Simulation summary

Formula, Case, Functional, Remark, N 1s core-electron binding energy shift ΔCEBE relative to N with 2 C and Ti as bonded neighbours in Ti(NMe2)4 vapour [eV]
bare β-Si3N4 (0001) surface, "N atom (bonded to 2 C and Ti) of intact adsorbed Ti(NMe2)4, θ = 0.67 nm⁻²", HSE06 ΔSCF on r2SCAN+rVV10 geometries, "not checked against measurements; the surface is metastable, as it has a lower form; at best metastable, as a reacted form is lower; less sure, as electrons probably drifted into a level that the hole pulls down", 2.17